Relaxed structures from a DFT study of the aqueous cleavage of the Si-O bond of SiF3-OSiH3 (a cluster model of SiO2) by F⁻; no further explicit waters

They can include metastable forms and fragments. Learned potentials proposed many of the starting structures.

The reactants' complex (4 F, 3 H, 1 O and 2 Si atoms, charge -1, singlet), relaxed in B3LYP-D4 in a continuum of water:
10
pbc="F F F"
F 1.867 -0.858 0.934
Si 0.422 -0.914 0.288
F -0.492 -1.792 1.238
F 0.543 -1.67 -1.1
O -0.172 0.533 0.11
Si -0.854 1.945 -0.433
F 1.81 -4.246 0.704
H -2.237 2.009 0.083
H -0.844 1.929 -1.912
H -0.043 3.065 0.088

The products' complex (4 F, 3 H, 1 O and 2 Si atoms, charge -1, singlet), relaxed in B3LYP-D4 in a continuum of water:
10
pbc="F F F"
F 0.716 -1.636 0.273
Si -0.841 -1.767 0.118
F -1.253 -3.234 0.522
F -1.267 -1.532 -1.377
O 0.942 1.641 1.519
Si 0.855 1.785 -0.064
F -1.593 -0.77 1.071
H 0.516 3.169 -0.551
H 2.119 1.427 -0.799
H -0.194 0.916 -0.712

An intermediate (4 F, 3 H, 1 O and 2 Si atoms, charge -1, singlet), relaxed in B3LYP-D4 in a continuum of water:
10
pbc="F F F"
F 1.116 0.365 1.254
Si -0.225 1.192 0.6
F 0.777 2.428 0.202
F -1.532 2.093 0.027
O -0.524 -0.021 -0.483
Si 0.181 -1.473 -0.828
F -0.919 1.168 2.085
H 1.59 -1.298 -1.257
H 0.13 -2.385 0.34
H -0.594 -2.07 -1.941
